We ran HSE on an Ir substitutional on Ni in ZrNi2Si2 in I4/mmm, no. 139 (site fraction 1/10) and found that its density of states N(E) averaged over approximately EF ± 0.4 eV is 0.377 states/eV per atom.
We ran vdW-DF3-opt1 on a neutral H interstitial in Zr2Ta2WC5 in C2/m (30-atom cell) and found that its density of states N(E) averaged over approximately EF ± 0.4 eV is 0.271 states/eV per atom.
When full-Heusler MnCo2Al is calculated with LDA, the density of states N(E) averaged over approximately EF ± 0.4 eV is 0.727 states/eV per atom, the spin polarization near the Fermi level is 74.91 % and the largest atomic spin magnetic moment is 2.459 μB.
We ran GGA-PBEsol on an Al substitutional on Ir in Cs2IrCl4Br2 in I4/mmm, no. 139 (site fraction 1/4) and found that its density of states N(E) averaged over approximately EF ± 0.4 eV is 0.687 states/eV per atom, its spin polarization near the Fermi level is -26.93 %, its net spin magnetisation per cell is 3.968 μB and its largest atomic spin magnetic moment is 0.666 μB.
When a Li substitutional on Cu in NiCu2Al3 in P4/mmm, no. 123 (site fraction 1/8) is calculated with r²SCAN, the density of states N(E) averaged over approximately EF ± 0.4 eV is 0.212 states/eV per atom.
When a neutral Sn antisite on the Au site in AuCu4Sn3 in Pmm2, no. 25 (32-site supercell) is calculated with GAM, the density of states N(E) averaged over approximately EF ± 0.4 eV is 0.343 states/eV per atom.
We ran HISS on a Cu substitutional on Pt in HfPtNi4 in F-43m, no. 216 (site fraction 1/4) and found that its density of states N(E) averaged over approximately EF ± 0.4 eV is 0.470 states/eV per atom.
We ran vdW-DF-cx on NbW3S3Se5 in Pm, no. 6 and found that its density of states N(E) averaged over approximately EF ± 0.4 eV is 0.268 states/eV per atom.
When Y substituting for Ca in Ca2CuO3 in Immm (25% Y) is calculated with PBEsol+U, the density of states N(E) averaged over approximately EF ± 0.4 eV is 0.220 states/eV per atom.
When a Ta substitutional on Hf (4-fold site) in Hf6PdAs2 in P31m, no. 157 (site fraction 1/18) is calculated with r2SCAN+SOC, the density of states N(E) averaged over approximately EF ± 0.4 eV is 0.559 states/eV per atom.
When In substituting for Ta in TaRe3S4Te4 in R3m (1 in 4) is calculated with r²SCAN, the density of states N(E) averaged over approximately EF ± 0.4 eV is 0.376 states/eV per atom.
When Sn substituting for Cd in Ba2Cd in I4/mmm (1 in 9) is calculated with HSE, the density of states N(E) averaged over approximately EF ± 0.4 eV is 0.843 states/eV per atom.
When a neutral Ni vacancy in NiZnGa in P42/mmc (24-atom cell) is calculated with HSE12s, the density of states N(E) averaged over approximately EF ± 0.4 eV is 0.260 states/eV per atom.
We ran GGA-PBEsol on a Sn substitutional on Mg in MgZn3Ga2 in Immm, no. 71 (site fraction 1/6) and found that its density of states N(E) averaged over approximately EF ± 0.4 eV is 0.300 states/eV per atom.
We ran HSE on NiAu2In in P4/mmm, no. 123 and found that its density of states N(E) averaged over approximately EF ± 0.4 eV is 0.358 states/eV per atom.
When Sr substituting for Y (14-fold site) in Y3ZrRh4 in P4/mmm (1 in 12) is calculated with r2SCAN+rVV10+SOC, the density of states N(E) averaged over approximately EF ± 0.4 eV is 0.515 states/eV per atom.
When TaHf2S4Se2 in Cm, no. 8 is calculated with optB88-vdW, the density of states N(E) averaged over approximately EF ± 0.4 eV is 0.482 states/eV per atom.
We ran HSEsol on a F substitutional on O in rhombohedral double perovskite Ba2LaIrO6 (site fraction 1/18) and found that its density of states N(E) averaged over approximately EF ± 0.4 eV is 0.024 states/eV per atom, its spin polarization near the Fermi level is -82.44 %, its net spin magnetisation per cell is 5 μB and its largest atomic spin magnetic moment is 1.020 μB.
When a neutral missing Ga atom in Co3Ga3Ge in R-3m, no. 166 (28-site supercell) is calculated with r²SCAN, the density of states N(E) averaged over approximately EF ± 0.4 eV is 0.425 states/eV per atom, the spin polarization near the Fermi level is 15.00 %, the net spin magnetisation per cell is 5.558 μB and the largest atomic spin magnetic moment is 0.550 μB.
When Pd6S in P-31c, no. 163 is calculated with HSE, the density of states N(E) averaged over approximately EF ± 0.4 eV is 0.384 states/eV per atom.
When a Li substitutional on Cu (site 1 of 2) in Ag3Cu4 in R3, no. 146 (12.5% Li doping) is calculated with r²SCAN, the density of states N(E) averaged over approximately EF ± 0.4 eV is 0.277 states/eV per atom.
We ran optB88-vdW on a neutral H interstitial in Hf2Zr3Sb3 in P63/mcm (32-atom cell) and found that its density of states N(E) averaged over approximately EF ± 0.4 eV is 0.757 states/eV per atom.
When TiTe2 in P63mc is calculated with optPBE-vdW (remark: doubtful), the density of states N(E) averaged over approximately EF ± 0.4 eV is 0.535 states/eV per atom.
When a neutral In-on-Pd antisite (site 1 of 5) in MgPd14In in P4/mmm (32-atom cell) is calculated with HSE, the density of states N(E) averaged over approximately EF ± 0.4 eV is 0.736 states/eV per atom.
We ran WC on Zr12Mn2CuAu in Cmmm and found that its density of states N(E) averaged over approximately EF ± 0.4 eV is 1.094 states/eV per atom.
We ran LDA on La substituting for Ca (site 1 of 2) in Ca2Al3Si4 in P21 (1 in 8) and found that its density of states N(E) averaged over approximately EF ± 0.4 eV is 0.393 states/eV per atom.
We ran LDA on a Cr substitutional on Cu in Heusler TiCu2Al (site fraction 1/16) and found that its density of states N(E) averaged over approximately EF ± 0.4 eV is 0.473 states/eV per atom.
When a neutral missing Ni atom (13-fold site) in Ni5As2 in C2/c, no. 15 (28-site supercell) is calculated with mBEEF, the density of states N(E) averaged over approximately EF ± 0.4 eV is 0.634 states/eV per atom.
We ran r²SCAN on a Sb substitutional on Si (site 2 of 2) in Pd2Si in P31m, no. 157 (site fraction 1/9) and found that its density of states N(E) averaged over approximately EF ± 0.4 eV is 0.182 states/eV per atom.
We ran GGA-PBEsol on a neutral Co-on-Ge antisite in Co6AlGe in P4/mmm (32-atom cell) and found that its density of states N(E) averaged over approximately EF ± 0.4 eV is 1.233 states/eV per atom, its spin polarization near the Fermi level is -65.28 %, its net spin magnetisation per cell is 33.98 μB and its largest atomic spin magnetic moment is 1.714 μB.
We ran SOGGA on WRh3 in P63/mmc and found that its density of states N(E) averaged over approximately EF ± 0.4 eV is 0.703 states/eV per atom.
When a neutral Rh interstitial in La6RhZn2 in P-62m, no. 189 (27-site supercell) is calculated with GGA-PBEsol, the density of states N(E) averaged over approximately EF ± 0.4 eV is 1.126 states/eV per atom.